Calculations on Zn2Cd3S3Se2 (space group R3m) with HSE yield a calculated Eg of 1.55 eV.
Calculations on Zn₂SiO₄ (space group No. 55) with GGA-PBEsol yield an E_f of -1.96 eV/atom. As measured, Zn2SiO4 (R-3) has a formation enthalpy of -391.3 kcal/mol (298 K).